Calculated properties

Ti4NbMn5 (space group P4/mmm) was studied in r2SCAN meta-GGA, where its plasma frequency equals 4.07 eV, its root-mean-square Fermi velocity equals 3.44 ×10⁵ m/s, its ρ0λ product equals 11.1 ×10⁻¹⁶ Ω m², its ωp,min equals 2.69 eV, its maximum plasma frequency equals 4.61 eV and its product of resistivity and electron mean free path along the most favourable axis equals 8.45 ×10⁻¹⁶ Ω m².
Within r2SCAN meta-GGA, MgRh2Zn3 (space group P21/m) is found to have a first-neighbor distance r(Rh–Zn) of 2.54 angstrom, a first-neighbor distance r(Mg–Zn) of 2.63 angstrom and a dNN(Zn–Zn) of 2.65 angstrom.
Within r²SCAN+rVV10, Pb4SeS3 (space group Cmmm) is found to have an electric field gradient (EFG) Vzz at selenium nuclei of -0.94 ×10²¹ V/m² and a (Vxx − Vyy)/Vzz at the Se site of 1.
Within r2SCAN meta-GGA, orthorhombic Cr₂MnC₂ (space group Cmcm) is found to have a C11 of 513 GPa, a C12 of 107 GPa, a C13 of 114 GPa, a C22 of 422 GPa, a C23 of 143 GPa and a C33 of 343 GPa.